Crystal; System; Functional; Remark; Result
Pca2_1 ZrO2 (001) slab in vacuum (6 cation layers); P ∥ c, 1×2 lateral cell, 2 OH⁻ on the positive end and 2 H⁺ on the negative end, 1 Zr replaced by Al and 1 O replaced by F per 53 Å² cell, dopants in cation layer 1 counted from the negative face; PBEsol on r²SCAN+rVV10 geometries; "the same calculation in r2SCAN+rVV10 missed its lab check; includes a rearrangement of a face with the dopants in the middle"; segregation energy from the film's middle (negative if favorable) -1.059 eV per Al
amorphous HfO2 with 6.7 OH per nm²; reaction O-H* + TaCl5 → O-TaCl4* + HCl (first ligand exchange), 1.19 nm² cell; RPBE//r²SCAN+rVV10; "not checked against measurements; one patch of a glass that a learned potential made; other bonds change too"; adsorption energy before reaction (negative if bound) -0.40 eV